According to revTPSS, TaWCN (space group Pmn21) has a computed band-gap energy of 0.00 eV.
At the DFT-PBEsol level, tetragonal SrRh2Ge2 (space group I4/mmm) shows a phonon-limited basal-plane resistivity at 300 K of 20.06 micro-ohm cm, a c-axis ρe-ph at 300 K of 10.07 micro-ohm cm, a λep of 0.213 and an average distance an electron travels between collisions at 300 K of 14.34 nm.
According to DFT (r2SCAN), trigonal CdZn5S5Se (space group P3m1) has a volume per atom of 21.0 Å^3/atom.
At the hybrid DFT (HSE06) level, orthorhombic ordered Sn0.125Ge0.125Si0.75 (space group Pmm2) (at 1 GPa) shows a d_max from Ge to its first coordination shell of 2.406 Å and a ΔV/V0 of -1.135 %.
According to DFT-PBEsol, tetragonal Li2HgSiSe4 (space group I-4) has a C33 of 48.04 GPa, a C44 of 19.84 GPa, a ν (Hill average) of 0.331, an aggregate compressional wave velocity VP of 3.318 km/s, a transverse acoustic velocity vT in polycrystalline form of 1.669 km/s and a Debye temperature from elastic constants of 193.4 K.
According to WC, tetragonal TaAgCo2 (space group P4/mmm) (remark: doubtful: the average over energy may be far from the value at the Fermi level itself, and can even change the other way) has a N(E) within ~0.2 eV of EF of 0.433 states/eV per atom.
According to HSE06+BSE, LaScCN2O2 (space group P3m1) (remark: doubtful) has a lowest direct exciton binding energy of 0.490 eV and a 589 nm refractive index with excitonic contributions included of 2.188.
According to DFT (r2SCAN), CaAl2B2O7 (space group R32) (at 2 GPa) has a cell parameter a of 4.775 Å, a unit-cell edge length c of 23.43 Å, a mass density of 2.451 g/cm3, an average nearest-neighbor distance of 1.527 Å, a shortest bond length from Ca to its first coordination sphere of 2.365 Å and a d_max from Ca to its first coordination shell of 2.365 Å.
According to DFT-PBEsol, hexagonal IrC (space group P63/mmc) has a N(E) within ~0.2 eV of EF of 0.744 states/eV per atom and an avg. Fermi velocity vF of 3.688 10⁵ m/s.
At the PET-OMAD-S (machine-learned potential) level, hexagonal Zr4GaSiC2 (space group P-6m2) shows a lowest optical-branch frequency at the BZ center (negative for an imaginary mode) of 74.94 cm^-1.
At the DFT-PBEsol level, tetragonal LiAlSe2 (lithium aluminum diselenide) (space group I-42d) shows a volume per atom of 22.9 Å^3/atom.
According to DFT-PBEsol, cubic IrCu (space group Pm-3m) (remark: without LO-TO splitting) has an ω_max(Γ) of 252 cm^-1.
At the hybrid DFT (HSE06) level, NaAlSe2 (space group C2/c) shows a volume per atom of 25.6 Å^3/atom.
At the DFT (r2SCAN) level, Pd3In2Ge (space group P6/mmm) (remark: without LO-TO splitting) shows an ω_max(Γ) of 263 cm^-1.
At the SCAN level, tetragonal Ti6Ru2CoNiCu2 (space group I4mm) shows a N(E) within ~0.4 eV of EF of 0.861 states/eV per atom.
At the DFT-PBEsol level, tetragonal Rb2KTcO4 (space group I-4) shows a volume per atom of 19.9 Å^3/atom.